Computed values

- HgZnSe2 (I-42d): MACE-MPA-0 (machine-learned potential) formation energy -0.5 eV per atom
- In2Ga4SeS5 (Cm): PET-MAD-S 1.6+D3(BJ) (machine-learned potential) formation energy -0.8 eV per atom